Within PBE, the ordered AlP0.8As0.2(100) surface [I-4] (film 17.6 angstroms in thickness) is found to have a mean NN distance of 2.375 Å, a distance between the top and bottom atomic planes of the slab of 16.77 Å and a shortest interatomic distance d_min of 2.314 Å.

Within r2SCAN+D3(BJ), Hf2SnS6 [C2/m] is found to have an effective mass of electrons of 0.60 m_e.

Zn incorporated on the In sublattice in AgInAsCl [P3m1] (25% Zn-doped) was studied in r2SCAN, where its computed widest gap in the density of states around EF equals 0.732 eV and its computed HOMO-LUMO energy gap ΔEHL equals 0.000 eV.

Within PBEsol, the Zn2SO(110) surface [P4/mmm] (film 4.7 angstroms in thickness) is found to have an electron affinity χ of 4.46 eV.

Within PBE+D3(BJ), a 2D sheet of Ge2CO2 [I-4m2] (number of layers: 2) is found to have a cleavage energy of 0.38 J m⁻².

A neutral missing Ti atom in TiTaNbC3 [I4mm] (simulation box of 30 atoms) was studied in r2SCAN, where its mean density of states in a window of roughly ±0.4 eV centred on EF equals 0.256 states/eV per atom.

Neutral Ag on the Ge site (next to 3 Ag and 6 Sc) in ScAgGe [P31m] (27-atom cell, μi = μi(pure element)) was studied in r2SCAN+D3(BJ)-ATM (remark: doubtful: it includes the strain energy of another functional's geometry), where its E_form equals 2.30 eV.

ZrO2 [Pca21] was studied in LDA, where its computed widest gap in the density of states around EF equals 3.887 eV and its computed HOMO-LUMO energy gap ΔEHL equals 3.887 eV. In the lab, ZrO2 (phase not stated) shows a band gap of 5.8 eV.

Ge incorporated on the Sb sublattice (next to 3 Al and 1 In) in ordered In0.5Al0.5Sb [R3m] (sublattice concentration 1/14) was studied in r2SCAN, where its a-axis lattice constant equals 4.462 Å, its unit cell dimension c equals 22.04 Å, its ⟨dNN⟩ (dopant site, 4-fold coordination) equals 2.537 Å and its ΔV_atom/V_atom equals -1.770 %.

Within PBE, N incorporated on the O sublattice in magnesium monoxide (sublattice concentration 1/27) is found to have a substitutional energy of 6.00 eV.

The (010) surface of Ag2CuSn [P21/m] (4.5 Å film) was studied in PBEsol, where its work function Φ equals 4.52 eV.

Within PBE, the (0001) surface of β-Si3N4 [P63/m] (7.3 Å film) is found to have an electron affinity χ of 3.91 eV. In experiments on Si3N4 (amorphous), the electron affinity is 2 eV.

Within HSE06@PBE, the lanthanum yttriate(11-20) surface [P3m1] (film 7.6 angstroms in thickness) is found to have an ionization energy of 5.35 eV.

Al incorporated on the Pb sublattice (site 2 of 2) in Pb3SSe2 [C2/m] (sublattice concentration 1/15) was studied in r2SCAN, where its a-axis lattice constant equals 7.539 Å, its lattice constant b equals 12.87 Å, its unit cell dimension c equals 4.296 Å, its ⟨dNN⟩ (dopant site, 6-fold coordination) equals 2.600 Å and its ΔV_atom/V_atom equals -1.500 %.

Within MACE-MPA-0 (machine-learned potential), FePdNi [Imm2] is found to have a bulk modulus of 172 GPa.

FePdSi2 [P21] was studied in r2SCAN, where its computed electronic band gap equals 0.00 eV.